DFT results

formula  space group  case  theory  remark  result
cubic CuBe  Pm-3m, no. 221  fully relaxed (110)[1-11] shear deformation  r2SCAN  the structure may change to another form before the highest stress  distance between the Cu-Cu neighbours that the load stretches most (at 20.1% shear strain) 3.067 Å; distance between the Cu-Cu neighbours that the load stretches most (at 21% shear strain) 3.086 Å; distance between the Cu-Cu neighbours that the load stretches most (at 24.5% shear strain) 3.158 Å; distance between the Cu-Cu neighbours that the load stretches most (at 26.2% shear strain) 3.191 Å; distance between the Cu-Cu neighbours that the load stretches most (at 28% shear strain) 3.222 Å
Ni substituting for Cu at the Σ5 (210)[001] symmetric tilt grain boundary in fcc Cu  -  one Ni atom per 0.14 nm² of boundary, pulled along its normal at 0 K with the lateral lattice held, 30-site bicrystal 3.6 Å across at its narrowest with boundaries 12 Å apart, strain counted from the clean bicrystal's length  r2SCAN  the boundary hardly binds this guest, so it's unlikely to reach this coverage  distance between the Cu-Cu neighbours that the load stretches most (at 0% strain) 2.67 Å; radius of the largest void, to the nearest nucleus (at 0% strain) 2.0 Å